Crystal & Space group & System & Method & Remark & Result \\
\hline
zinc-blende InP & F-43m & H migration by the interstitial mechanism, path: the lowest for long-range travel, charge +1 & r2SCAN & this method missed its lab check & migration volume (positive if pressure raises the barrier) -9.3 Å3; strain derivative of the migration barrier for biaxial strain in the (001) plane (tensile positive), minimum over orientations 14 meV/%; strain derivative of the migration barrier for biaxial strain in the (001) plane (tensile positive), maximum over orientations 81 meV/%; (∂E$_m$/∂ε)_min over orientations, uniaxial stress along [110], tension positive 3 meV/%; upper limit over orientations of the slope of hopping barrier versus tensile strain, uniaxial loading along [110] 77 meV/% \\
monoclinic HfZrO$_4$ & Pc, no. 7 & interstitial phosphorus diffusion, an ordered alloy, path: the lowest for long-range travel along one line, charge -1 & PBEsol & a rival form or path lies close; not checked against measurements & migration volume (positive if pressure raises the barrier) 2.4 Å3; slope of migration energy vs. tensile biaxial strain in the (001) plane -74 meV/%; strain derivative of the migration barrier for uniaxial stress along [100] (tensile strain positive) -34 meV/% \\
polar orthorhombic HfO$_2$ & Pca2$_1$, no. 29 & interstitial molybdenum diffusion, path: the lowest for long-range travel along one line, charge +2 & r2SCAN & a change of spin could lower the barrier; a rival form or path lies close; not checked against measurements & migration volume (positive if pressure raises the barrier) -0.1 Å3; slope of migration energy vs. tensile biaxial strain in the (001) plane 75 meV/%; strain derivative of the migration barrier for uniaxial stress along [100] (tensile strain positive) 3 meV/% \\
α-Al2O3 & R-3c & Ge migration by the interstitial mechanism, path: the lowest for long-range travel, charge +4 & r2SCAN & a rival form or path lies close; not checked against measurements & migration volume (positive if pressure raises the barrier) 7.3 Å3; slope of migration energy vs. tensile biaxial strain in the (001) plane -29 meV/%; (∂E$_m$/∂ε)_min over orientations, uniaxial stress along [100], tension positive -68 meV/%; upper limit over orientations of the slope of hopping barrier versus tensile strain, uniaxial loading along [100] 20 meV/% \\
zircon-type HfSiO$_4$ & - & oxygen-vacancy-assisted migration of oxygen-site chlorine, path: the lowest for long-range travel, charge +3 & PBEsol & a rival form or path lies close; not checked against measurements & migration volume (positive if pressure raises the barrier) 2.6 Å3; slope of migration energy vs. tensile biaxial strain in the (001) plane -13 meV/%; (∂E$_m$/∂ε)_min over orientations, uniaxial stress along [100], tension positive -140 meV/%; upper limit over orientations of the slope of hopping barrier versus tensile strain, uniaxial loading along [100] 128 meV/% \\
cubic Y2O3 & Ia-3 & As migration by the interstitial mechanism, path: the lowest for long-range travel, charge -1 & PBEsol & a rival form or path lies close; not checked against measurements & migration volume (positive if pressure raises the barrier) -1.4 Å3; strain derivative of the migration barrier for biaxial strain in the (001) plane (tensile positive), minimum over orientations -101 meV/%; strain derivative of the migration barrier for biaxial strain in the (001) plane (tensile positive), maximum over orientations 77 meV/%; (∂E$_m$/∂ε)_min over orientations, uniaxial stress along [110], tension positive -85 meV/%; upper limit over orientations of the slope of hopping barrier versus tensile strain, uniaxial loading along [110] 86 meV/% \\
fcc Ir & - & iridium-vacancy-assisted migration of iridium-site rhenium, path: the lowest for long-range travel & PBEsol & a rival form or path lies close; this method missed its lab check & migration volume (positive if pressure raises the barrier) 3.5 Å3; strain derivative of the migration barrier for biaxial strain in the (111) plane (tensile positive), minimum over orientations -149 meV/%; strain derivative of the migration barrier for biaxial strain in the (111) plane (tensile positive), maximum over orientations -102 meV/%; (∂E$_m$/∂ε)_min over orientations, uniaxial stress along [100], tension positive -183 meV/%; upper limit over orientations of the slope of hopping barrier versus tensile strain, uniaxial loading along [100] 37 meV/% \\
wurtzite GaN & P6$_3$mc, no. 186 & interstitial chlorine diffusion, path: the lowest for long-range travel within one plane, charge -1 & r2SCAN & a rival form or path lies close; not checked against measurements & migration volume (positive if pressure raises the barrier) 4.9 Å3; slope of migration energy vs. tensile biaxial strain in the (001) plane -154 meV/%; (∂E$_m$/∂ε)_min over orientations, uniaxial stress along [100], tension positive -63 meV/%; upper limit over orientations of the slope of hopping barrier versus tensile strain, uniaxial loading along [100] -30 meV/% \\